{"compound": "ordered Ba0.25Sr0.75ZrO3", "space_group": "P-42m", "system": "+1% equibiaxial strain in (001)", "method": "DFT-PBEsol", "E_strained − E_unstrained [meV/atom]": 2.378, "average of the two in-plane principal stresses (tension taken as positive) [GPa]": 2.805}
{"compound": "CoO6Pb2Te", "space_group": "R-3", "system": "uniaxial [0001] strain of +2.4%", "method": "PET-OMat-S (machine-learned potential)", "E_strained − E_unstrained [meV/atom]": 3.366, "uniaxial stress σ (positive in tension) [GPa]": 3.267}
{"compound": "AlN4Sc2Y", "space_group": "C2/m", "system": "-1% equibiaxial strain in (010)", "method": "DFT-PBEsol", "E_strained − E_unstrained [meV/atom]": 3.255, "average of the two in-plane principal stresses (tension taken as positive) [GPa]": -4.497}
{"compound": "Co2LiSbSe4", "space_group": "I-42m", "system": "-1.5% equibiaxial strain in (001)", "method": "PET-OMAD-S (machine-learned potential)", "E_strained − E_unstrained [meV/atom]": 1.070, "average of the two in-plane principal stresses (tension taken as positive) [GPa]": -0.498}